Calculated properties

With LC-ωPBE-D3(BJ)/SMD//B3LYP-D4, we obtain for the HF2⁻-induced splitting of the Si–N bond of the water-solvated silicon nitride cluster Si(OH)3-NHSiF3 (3 additional explicit H₂O, etchant at 1 mol L⁻¹, associative reaction path) (remark: this method missed its lab check; a lower path may exist; ωB97M-V's Si-N barriers are far below those from measured etch rates) a Gibbs free energy of activation ΔG‡ at 25 °C for the greatest climb from the reactants or any previously reached minimum of 78.2 kJ/mol and a log10(k_Eyring/s⁻¹) per bond at 25 °C with 1 mol/L etchant of -0.9.
With PBE0-D3(BJ)/SMD//B3LYP-D4, we obtain for the reaction of OH⁻(aq) with the low-k SiOCH model cluster SiF3-CH3 that cleaves the Si–C bond (6 additional explicit H₂O, etchant at 1 mol L⁻¹, associative reaction path) (remark: this method missed its lab check) a Gibbs free energy of activation ΔG‡ at 25 °C for the greatest climb from the reactants or any previously reached minimum of 135.0 kJ/mol and a log10(k_Eyring/s⁻¹) per bond at 25 °C with 1 mol/L etchant of -10.9.
Calculations on hydrolysis of Ge(SiH3)(OH)2–SiH3 (a cluster mimicking SiGe) at the Ge–Si bond promoted by H3PO4(aq) (extra explicit H2O: 3, etchant: 1 mol/L, pathway: direct, no adduct) with r2SCAN-D4/SMD//B3LYP-D4 (remark: this method missed its lab check; a lower path may exist; ωB97M-V's barriers for Ge and SiGe are far above those from measured etch rates) yield a Gibbs free energy of activation ΔG‡ at 25 °C for the greatest climb from the reactants or any previously reached minimum of 165.9 kJ/mol and a log10(k_Eyring/s⁻¹) per bond at 25 °C with 1 mol/L etchant of -16.3.
With r2SCAN-D4/SMD//B3LYP-D4, we obtain for the aqueous cleavage of the Si-O bond of Si(OH)2(O⁻)-OSiH3 (a cluster model of SiO2 in an alkali) by H3PO4 (extra explicit waters: 3, etchant: 1 M, mechanism: associative, path: alternative to the lowest found) (remark: this method missed its lab check) a Gibbs free energy of activation ΔG‡ at 25 °C for the greatest climb from the reactants or any previously reached minimum of 67.6 kJ/mol.
With r2SCAN-D4/SMD//B3LYP-D4, we obtain for the aqueous cleavage of the Si-O bond of Si(OSiH3)F2-OSiH3 (a cluster model of SiO2) by water (helped by H3PO4) (3 further explicit waters, etchant at 1 mol/L, associative path) (remark: this method missed its lab check) a Gibbs free energy of activation ΔG‡ at 25 °C for the greatest climb from the reactants or any previously reached minimum of 50.3 kJ/mol and a log10(k_Eyring/s⁻¹) per bond at 25 °C with 1 mol/L etchant of 4.0.
Calculations on the aqueous cleavage of the Si-O bond of SiF3-OSi(OSiH3)3 (a cluster model of SiO2) by acid hydrolysis with H3O⁺ (3 further explicit waters, etchant at 1 mol/L, associative path) with ωB97M-V/C-PCM//B3LYP-D4 (remark: this method missed its lab check; probably too high, as the hydronium must stay beside the bond) yield a Gibbs free energy of activation ΔG‡ at 25 °C for the greatest climb from the reactants or any previously reached minimum of 88.8 kJ/mol and a log10(k_Eyring/s⁻¹) per bond at 25 °C with 1 mol/L etchant of -2.8.
With ωB97M-V/C-PCM//B3LYP-D4, we obtain for the SiON wet-etch step in which HF and H3O⁺ jointly cleave the Si-N bond of the model cluster Si(NHSiH3)(OSiH3)(OH)-NHSiH3 in water (3 extra explicit H2O, [preassociated etchant] = 1 M, associative mechanism) (remark: this method missed its lab check; ωB97M-V's Si-N barriers are far below those from measured etch rates) a Gibbs free energy of activation ΔG‡ at 25 °C for the greatest climb from the reactants or any previously reached minimum of 21.1 kJ/mol and a common logarithm of the transition-state theory (TST) rate per bond per second with 1 molar pre-associated etchant at 25 °C of 9.1.
Calculations on the aqueous reaction between the OH⁻ anion and SiHF2-H that breaks the Si–H bond (3 additional explicit H₂O, etchant at 1 mol L⁻¹, associative reaction path) with DLPNO-CCSD(T)/CBS//B3LYP-D4 plus ωB97M-V/SMD solvation (remark: this method missed its lab check; another path, with a much lower barrier, may be taken instead) yield a Gibbs free energy of activation ΔG‡ at 25 °C for the greatest climb from the reactants or any previously reached minimum of 84.6 kJ/mol and a log10(k_Eyring/s⁻¹) per bond at 25 °C with 1 mol/L etchant of -2.0.
With LC-ωPBE-D3(BJ)/SMD//B3LYP-D4, we obtain for Si–O bond cleavage in SiF3-OSi(CH3)3 (silylated oxide or low-k film cluster model) by OH⁻ in aqueous solution (3 additional explicit H₂O, etchant at 1 mol L⁻¹, associative reaction path) (remark: this method missed its lab check) a Gibbs free energy of activation ΔG‡ at 25 °C for the greatest climb from the reactants or any previously reached minimum of 71.9 kJ/mol and a log10(k_Eyring/s⁻¹) per bond at 25 °C with 1 mol/L etchant of 0.2.
With ωB97M-V/SMD//B3LYP-D4, we obtain for the aqueous cleavage of the Si-O bond of Si(OSi(OH)3)F2-OSi(OH)3 (a cluster model of SiO2) by OH⁻ (3 additional explicit H₂O, etchant at 1 mol L⁻¹, associative reaction path) (remark: this method missed its lab check) a Gibbs free energy of activation ΔG‡ at 25 °C for the greatest climb from the reactants or any previously reached minimum of 51.1 kJ/mol and a log10(k_Eyring/s⁻¹) per bond at 25 °C with 1 mol/L etchant of 3.8.
With DLPNO-CCSD(T)/CBS//B3LYP-D4 plus ωB97M-V/SMD solvation, we obtain for Si–Si bond rupture in aqueous medium with F⁻ as the etching species (silicon represented by the cluster Si(SiH3)2(OH)–SiH3) (no further explicit waters, etchant at 1 mol/L, associative path) (remark: this method missed its lab check; with so few waters the separated reactants lie too high, so the etchant seems too reactive) a Gibbs free energy of activation ΔG‡ at 25 °C for the greatest climb from the reactants or any previously reached minimum of 27.4 kJ/mol and a log10(k_Eyring/s⁻¹) per bond at 25 °C with 1 mol/L etchant of 8.0.
Calculations on Si–Si bond scission by aqueous HF2⁻ in SiH(GeH3)(SiH3)-SiH3 (SiGe cluster model) (3 additional explicit H₂O, etchant at 1 mol L⁻¹, associative reaction path) with ωB97M-V/C-PCM//B3LYP-D4 (remark: this method missed its lab check) yield a Gibbs free energy of activation ΔG‡ at 25 °C for the greatest climb from the reactants or any previously reached minimum of 126.0 kJ/mol and a log10(k_Eyring/s⁻¹) per bond at 25 °C with 1 mol/L etchant of -9.3.
Calculations on water-induced Si–Si bond scission in the SiH2(OH)-SiH(SiH3)2 cluster model of silicon in aqueous solution (associative reaction in pure water with 3 more waters included explicitly, alternative to the lowest route found) with ωB97M-V/SMD//B3LYP-D4 (remark: this method missed its lab check) yield a Gibbs free energy of activation ΔG‡ at 25 °C for the greatest climb from the reactants or any previously reached minimum of 87.5 kJ/mol.
Calculations on the aqueous cleavage of the Si-N bond of Si(NH2)2(OH)-N(SiH3)2 (a cluster model of silicon nitride) by acid hydrolysis with H3O⁺ (3 further explicit waters, etchant at 1 mol/L, associative path) with r2SCAN-D4/SMD//B3LYP-D4 (remark: this method missed its lab check; probably overstates the barrier, as another protonated group would leave first; ωB97M-V's Si-N barriers are far below those from measured etch rates) yield a Gibbs free energy of activation ΔG‡ at 25 °C for the greatest climb from the reactants or any previously reached minimum of 61.0 kJ/mol and a log10(k_Eyring/s⁻¹) per bond at 25 °C with 1 mol/L etchant of 2.1.
Calculations on the OH⁻-induced splitting of the Si–N bond of the water-solvated silicon nitride cluster Si(NH2)2(OH)-NHSiH3 (1 further explicit water, etchant at 1 mol/L, associative path) with ωB97M-V/C-PCM//B3LYP-D4 (remark: this method missed its lab check; with so few waters the separated reactants lie too high, so the etchant seems too reactive; ωB97M-V's Si-N barriers are far below those from measured etch rates) yield a Gibbs free energy of activation ΔG‡ at 25 °C for the greatest climb from the reactants or any previously reached minimum of 50.6 kJ/mol and a log10(k_Eyring/s⁻¹) per bond at 25 °C with 1 mol/L etchant of 3.9.
Calculations on the aqueous cleavage of the Si-N bond of Si(NHSiH3)3-NH2 (a cluster model of silicon nitride) by water (helped by H2PO4⁻) (3 further explicit waters, etchant at 1 mol/L, associative path) with ωB97M-V/SMD//B3LYP-D4 (remark: this method missed its lab check; ωB97M-V's Si-N barriers are far below those from measured etch rates) yield a Gibbs energy of activation at 25 °C taken as the largest increase from the reactants or any preceding minimum on or off the reaction path of 59.5 kJ/mol, a log10(k_Eyring/s⁻¹) per bond at 25 °C with 1 mol/L etchant of 2.4 and a decimal logarithm of the second-order Eyring rate coefficient per bond in dm³ mol⁻¹ s⁻¹ at 25 °C and infinite dilution of 4.6.
Calculations on water attack on a Si(OH)3-CH2SiH3 cluster representing SiC or SiCO with Si–C bond rupture in aqueous medium (no further explicit waters, etchant at 1 mol/L, an alternative to the lowest path found, dissociative path) with r2SCAN-D4/SMD//B3LYP-D4 (remark: this method missed its lab check) yield a Gibbs free energy of activation ΔG‡ at 25 °C for the greatest climb from the reactants or any previously reached minimum of 191.5 kJ/mol.
Calculations on the wet chemical oxidation of the Si-Si bond of Si(SiH3)(OH)F-SiH3 (Si cluster model) with aqueous H2O2 (multistep oxidation in 1 M etchant with 3 extra explicit solvent waters) with ωB97M-V/SMD//B3LYP-D4 (remark: this method missed its lab check) yield a Gibbs free energy of activation ΔG‡ at 25 °C for the greatest climb from the reactants or any previously reached minimum of 91.4 kJ/mol, a log10(k_Eyring/s⁻¹) per bond at 25 °C with 1 mol/L etchant of -3.2 and a decimal logarithm of the second-order Eyring rate coefficient per bond in dm³ mol⁻¹ s⁻¹ at 25 °C and infinite dilution of -3.2.
Calculations on the aqueous oxidation of the Si-Si bond of SiH(GeH3)2-SiH3 (a cluster model of SiGe) by peracetic acid (3 further explicit waters, etchant at 1 mol/L, one-step oxidation) with ωB97M-V/SMD//B3LYP-D4 (remark: this method missed its lab check) yield a Gibbs free energy of activation ΔG‡ at 25 °C for the greatest climb from the reactants or any previously reached minimum of 114.6 kJ/mol, a log10(k_Eyring/s⁻¹) per bond at 25 °C with 1 mol/L etchant of -7.3 and a decimal logarithm of the second-order Eyring rate coefficient per bond in dm³ mol⁻¹ s⁻¹ at 25 °C and infinite dilution of -7.3.
Calculations on the attack of HF2⁻ in water that breaks the Si-Si bond (SiH2-SiH2) of cyclic SiH2(SiH2)3 (an a-Si cluster model) (3 additional explicit H₂O, etchant at 1 mol L⁻¹, associative reaction path) with ωB97M-V/C-PCM//B3LYP-D4 (remark: this method missed its lab check) yield a Gibbs free energy of activation ΔG‡ at 25 °C for the greatest climb from the reactants or any previously reached minimum of 55.9 kJ/mol and a log10(k_Eyring/s⁻¹) per bond at 25 °C with 1 mol/L etchant of 3.0.
Calculations on water attack on cluster-modeled SiO2 (Si(OH)3-OSiH3) with Si-O bond rupture in aqueous solution (associative reaction in pure water with 3 more waters included explicitly) with ωB97M-V/SMD//B3LYP-D4 (remark: this method missed its lab check) yield a Gibbs free energy of activation ΔG‡ at 25 °C for the greatest climb from the reactants or any previously reached minimum of 85.5 kJ/mol and a log10 of the pseudo-first-order Eyring rate constant per bond in s⁻¹ at 25 °C in pure water of -2.2.
Calculations on the cleavage of the Ge-H bond in GeH3-H by aqueous F⁻ (extra explicit H2O: 3, etchant: 1 mol/L, pathway: direct, no adduct) with PBE0-D3(BJ)/SMD//B3LYP-D4 (remark: this method missed its lab check; ωB97M-V's barriers for Ge and SiGe are far above those from measured etch rates) yield a Gibbs free energy of activation ΔG‡ at 25 °C for the greatest climb from the reactants or any previously reached minimum of 161.1 kJ/mol and a log10(k_Eyring/s⁻¹) per bond at 25 °C with 1 mol/L etchant of -15.4.
Calculations on the aqueous cleavage of the Si-F bond of Si(OSiH3)3-F (a cluster model of fluorinated SiO2) by NH3 (3 additional explicit H₂O, etchant at 1 mol L⁻¹, associative reaction path) with r2SCAN-D4/SMD//B3LYP-D4 (remark: this method missed its lab check) yield a Gibbs free energy of activation ΔG‡ at 25 °C for the greatest climb from the reactants or any previously reached minimum of 86.4 kJ/mol and a log10(k_Eyring/s⁻¹) per bond at 25 °C with 1 mol/L etchant of -2.3.
Calculations on the aqueous cleavage of the Ta-N bond of TaO(OH)2-NHTaO(OH)2 (a cluster model of the oxidised surface of a nitride of Ta) by HF (3 further explicit waters, etchant at 1 mol/L, a path on which the metal first binds the new group) with r2SCAN-D4/SMD//B3LYP-D4 (remark: this method missed its lab check; B3LYP-D4 and ωB97M-V disagree, so the saddle may be misplaced; a lower path may exist; the metal has fewer neighbors than in many solids, so may react far more easily than its film; the metal may hold too few waters; ωB97M-V's barriers on metals are below measured ones; forms with a further bridge, which can be much lower, were left out) yield a Gibbs free energy of activation ΔG‡ at 25 °C for the greatest climb from the reactants or any previously reached minimum of 142.7 kJ/mol and a log10(k_Eyring/s⁻¹) per bond at 25 °C with 1 mol/L etchant of -12.2.